compound	symmetry	case	functional	calculated direct band gap [eV]	experiment
AlBN2	P-4m2	at 2.5 GPa	GGA-PBEsol	2.972	-
cubic CdS	F-43m	-1.5% uniaxial strain parallel to [111]	HSE06	2.089	unstrained CdS (sphalerite, F-43m): band gap 2.42 eV (298 K)